With rev-vdW-DF2, we obtain for CH₃CHCH adspecies on the Si termination of tetragonal MoSi₂(112) a net charge of the adsorbed species by Bader analysis of -0.67 e, a work function change upon adsorption at one adsorbate per 1.24 nm² of -0.34 eV and a highest harmonic wavenumber of the adsorbate of 3023 1/cm. With rev-vdW-DF2, we obtain for SiH₂OC(CF₃)(CHC(CF₃)(O)) adsorbed on the Ru (0001) facet a net charge of the adsorbed species by Bader analysis of -0.81 e, a work function change upon adsorption at one adsorbate per 1.59 nm² of 0.27 eV and a highest harmonic wavenumber of the adsorbate of 2417 1/cm. With r2SCAN+rVV10, we obtain for MeSO3H adsorbed on 4H-SiC(0001), with one OH on each top Si atom (non-dissociative adsorption, θ = 1.02 nm⁻²) (remark: an idealized termination) a net charge of the adsorbed species by Bader partitioning of -0.03 e and an E_vac(after adsorption) − E_vac(before adsorption) of 0.80 eV. With r2SCAN+rVV10, we obtain for 2,4-pentanedione (enol tautomer) on bare Mo(110) (non-dissociative adsorption, θ = 0.89 nm⁻²) a net charge of the adsorbed species by Bader partitioning of -1.25 e and an adsorption-induced work function change of -0.95 eV. Calculations on Si(nPr)Cl3 adsorbed on amorphous SiO2 with 4.1 OH per nm² (non-dissociative adsorption, θ = 0.69 nm⁻²) with r2SCAN+rVV10 (remark: one small patch, and a learned potential made the glass; the surface is metastable, as it has a lower form) yield a net charge of the adsorbed species by Bader partitioning of 0.04 e and an E_vac(after adsorption) − E_vac(before adsorption) of 0.29 eV. With rev-vdW-DF2, we obtain for the cyclic adsorbate cyclo[CCHCHCHCHCH] on a W(110) slab a net charge of the adsorbed species by Bader analysis of -1.16 e, a work function change upon adsorption at one adsorbate per 1.14 nm² of -0.59 eV and a highest harmonic wavenumber of the adsorbate of 3060 1/cm. Calculations on aniline adsorbed on amorphous Al2O3 with 7.2 OH per nm² (non-dissociative adsorption, θ = 0.90 nm⁻²) with r2SCAN+rVV10 (remark: one small patch, and a learned potential made the glass; the surface is metastable, as it has a lower form) yield a net charge of the adsorbed species by Bader partitioning of 0.04 e and an E_vac(after adsorption) − E_vac(before adsorption) of -0.63 eV. With r2SCAN+rVV10, we obtain for InCl₃/(2×2)-O/Ir(111) with a quarter monolayer of fcc-site O (non-dissociative adsorption, θ = 0.98 nm⁻²) (remark: partly dissociated, with a bond stretched by over 18%) a net charge of the adsorbed species by Bader partitioning of -0.09 e and an adsorption-induced work function change of 0.50 eV. Calculations on TiBr₄ adsorbed at the bare (100) facet of TiN (non-dissociative adsorption, θ = 0.86 nm⁻²) with r2SCAN+rVV10 yield a net charge of the adsorbed species by Bader partitioning of -0.89 e and an adsorption-induced work function change of 1.31 eV. With rev-vdW-DF2, we obtain for CH3N(CH)CH2CH2N(CH3)CH3 adsorbed on Al/Ni-terminated NiAl(110) a net charge of the adsorbed species by Bader analysis of -1.21 e, a work function change upon adsorption at one adsorbate per 0.94 nm² of -1.66 eV and a highest harmonic wavenumber of the adsorbate of 3021 1/cm. With r2SCAN+rVV10, we obtain for H₂S adsorbed at the bare (110) facet of IrO₂ (non-dissociative adsorption, θ = 0.83 nm⁻²) (remark: the thin slab distorts; at best metastable, as a reacted form is lower in r2SCAN+rVV10) a net charge of the adsorbed species by Bader partitioning of 0.30 e and an adsorption-induced work function change of -0.63 eV. Calculations on CH₃F on the 2×1 reconstructed Si(100) surface terminated by one Cl per dimer atom (non-dissociative adsorption, θ = 0.85 nm⁻²) with r2SCAN+rVV10 yield a net charge of the adsorbed species by Bader partitioning of -0.01 e and an E_vac(after adsorption) − E_vac(before adsorption) of -0.01 eV. With rev-vdW-DF2, we obtain for CH3N(CH)CH adsorbed on Al/Ir-terminated IrAl(110) a net charge of the adsorbed species by Bader analysis of -0.17 e, a work function change upon adsorption at one adsorbate per 1.02 nm² of -1.32 eV and a highest harmonic wavenumber of the adsorbate of 3060 1/cm. Calculations on SiF₄ adsorbate on NH₂/NH-terminated β-Si₃N₄(0001) (6.0 NH₂ nm⁻², 6.0 NH nm⁻²) (non-dissociative adsorption, θ = 0.67 nm⁻²) with r2SCAN+rVV10 yield a net charge of the adsorbed species by Bader partitioning of -0.11 e and an E_vac(after adsorption) − E_vac(before adsorption) of 1.15 eV. Calculations on SiF adsorbed on Si-terminated Mo5Si3(110) with rev-vdW-DF2 yield a net charge of the adsorbed species by Bader analysis of -0.06 e, a work function change upon adsorption at one adsorbate per 1.01 nm² of 0.09 eV and a highest harmonic wavenumber of the adsorbate of 861 1/cm. With rev-vdW-DF2, we obtain for CCCHCCF₂/θ-CuAl₂(001) (Al-terminated) a net charge of the adsorbed species by Bader analysis of -4.17 e, a work function change upon adsorption at one adsorbate per 1.46 nm² of 0.49 eV and a highest harmonic wavenumber of the adsorbate of 2993 1/cm. With rev-vdW-DF2, we obtain for surface-bound COOH on silicon-terminated NiSi₂(111) a net charge of the adsorbed species by Bader analysis of -0.69 e, a work function change upon adsorption at one adsorbate per 1.15 nm² of -0.10 eV and a highest harmonic wavenumber of the adsorbate of 3520 1/cm. Calculations on iPrCpH adsorbed on bare Cu(111) (non-dissociative adsorption, θ = 1.14 nm⁻²) with r2SCAN+rVV10 yield a net charge of the adsorbed species by Bader partitioning of -0.05 e and an adsorption-induced work function change of -1.27 eV. Calculations on SiH adsorbed on Si-terminated tetragonal WSi2(112) with rev-vdW-DF2 yield a net charge of the adsorbed species by Bader analysis of 0.05 e, a work function change upon adsorption at one adsorbate per 1.24 nm² of -0.15 eV and a highest harmonic wavenumber of the adsorbate of 2113 1/cm. Calculations on Ga(CH3)3 on the clean Al (111) face (non-dissociative adsorption, θ = 0.91 nm⁻²) with r2SCAN+rVV10 (remark: at best metastable, as a reacted form is lower in r2SCAN+rVV10; some Bader basins are ill defined) yield a net charge of the adsorbed species by Bader partitioning of -0.32 e. Calculations on aniline adsorbed on bare amorphous InGaZnO4 (coverage 0.86 per nm², intact) with r2SCAN+rVV10 (remark: one small patch, and a learned potential made the glass) yield a net charge of the adsorbed species by Bader partitioning of 0.15 e and an E_vac(after adsorption) − E_vac(before adsorption) of -1.02 eV. With rev-vdW-DF2, we obtain for SiN(CH3)2 adsorbed on Si-terminated C49-TiSi2(021) (axes a < c < b) a net charge of the adsorbed species by Bader analysis of -0.05 e, a work function change upon adsorption at one adsorbate per 1.36 nm² of -0.62 eV and a highest harmonic wavenumber of the adsorbate of 3001 1/cm. Calculations on WCl₅ on pristine freestanding graphene (non-dissociative adsorption, θ = 0.77 nm⁻²) with r2SCAN+rVV10 yield a net charge of the adsorbed species by Bader partitioning of -0.21 e, an adsorption-induced work function change of 0.77 eV and an absolute Hirshfeld spin moment of the adsorbate of 1.19 μB. With r2SCAN+rVV10, we obtain for acetylacetone (enol) adsorbed on AlN(0001), with NH2 on three in four of the top Al atoms and NH3 on the rest (non-dissociative adsorption, θ = 1.00 nm⁻²) (remark: the slab has an unscreened polarization field) a net charge of the adsorbed species by Bader partitioning of -0.02 e and an E_vac(after adsorption) − E_vac(before adsorption) of -0.18 eV. With rev-vdW-DF2, we obtain for Rh(cyclo[CH₂CH₂CHCHCH₂CHCHCH])/Rh(111) a net charge of the adsorbed species by Bader analysis of 0.35 e, a work function change upon adsorption at one adsorbate per 1.01 nm² of -1.34 eV and a highest harmonic wavenumber of the adsorbate of 3055 1/cm. Calculations on CH₃CH(CH₃)N adsorbed on the (010) surface of NiSi with mixed Ni/Si termination (lattice parameters b < a < c) with rev-vdW-DF2 yield a net charge of the adsorbed species by Bader analysis of -1.36 e, a work function change upon adsorption at one adsorbate per 1.16 nm² of -0.52 eV and a highest harmonic wavenumber of the adsorbate of 3014 1/cm. Calculations on CN adsorbed on the Al/Co termination of CoAl(110) with rev-vdW-DF2 yield a net charge of the adsorbed species by Bader analysis of -1.13 e, a work function change upon adsorption at one adsorbate per 0.91 nm² of 0.22 eV and a highest harmonic wavenumber of the adsorbate of 1669 1/cm. Calculations on Pt(MeCp)Me3 adsorbed on hydroxylated anatase TiO2(001), with 4.7 terminal OH per nm² (coverage 0.78 per nm², intact) with r2SCAN+rVV10 (remark: the real surface's reconstruction is left out) yield a net charge of the adsorbed species by Bader partitioning of 0.06 e and an E_vac(after adsorption) − E_vac(before adsorption) of -0.52 eV. Calculations on SiHN(CH3)2 adsorbed on Si-terminated HfSi(210) (axes b < c < a) with rev-vdW-DF2 yield a net charge of the adsorbed species by Bader analysis of -0.39 e, a work function change upon adsorption at one adsorbate per 1.07 nm² of -0.49 eV and a highest harmonic wavenumber of the adsorbate of 3019 1/cm. Calculations on surface-bound Nb(CH₃O) on silicon-terminated NbSi₂(10-12) with rev-vdW-DF2 yield a net charge of the adsorbed species by Bader analysis of 0.73 e, a work function change upon adsorption at one adsorbate per 1.53 nm² of -0.57 eV and a highest harmonic wavenumber of the adsorbate of 2993 1/cm. With rev-vdW-DF2, we obtain for Ta(N(CH3)2)5(NH2) adsorbed on N-terminated ε-TaN(10-11) (remark: some starts fell apart, so it may be short-lived) a net charge of the adsorbed species by Bader analysis of -0.66 e, a work function change upon adsorption at one adsorbate per 1.96 nm² of -1.04 eV and a highest harmonic wavenumber of the adsorbate of 3407 1/cm. With r2SCAN+rVV10, we obtain for H₂S adsorbed on Si₀.₅Ge₀.₅(100) terminated by OH at every dimer Si and H at every dimer Ge, on alternating sides of the row (non-dissociative adsorption, θ = 0.82 nm⁻²) (remark: one random arrangement of the alloy) a net charge of the adsorbed species by Bader partitioning of 0.03 e and an E_vac(after adsorption) − E_vac(before adsorption) of 0.10 eV.